DFT results

DD-PBE0 on HSE06 geometries gives a B–vacancy defect pair (B_Ge–Vac_Si) in zincblende SiGe (an ordered alloy, charge 0, spin 1/2, about Cs symmetry, nucleus: B with 3 Si at 2.03 Å, part of the defect, 4.38 Å from the atom with the most spin) an isotropic ¹¹B hyperfine coupling a of 0.15 MHz, an axial ¹¹B hyperfine coupling b (A∥ = a + 2b) of 0.66 MHz, a quadrupole coupling eQVzz/h of ¹¹B of 3.56 MHz and a net spin on the atom (in its Voronoi cell) of 0.003 electrons.
RPBE ΔSCF on r2SCAN+rVV10 geometries predicts that a surface Ru atom (bonded to 6 Al and 4 Ru, and to Br of the adsorbate; level with the adsorbate-free surface's top heavy atom; one of 3 alike) beside reacted SiBr4 (split into BrSi (on Ru), 2 × Br (on Al and Ru) and Br (on Ru)) on bare RuAl(110) (coverage 1.00 per nm²) (remark: its lab check passed, but had no case like this; other products may be lower) has a core-level Ru 3d5/2 binding-energy shift (relative to the substrate's own line) of 0.05 eV.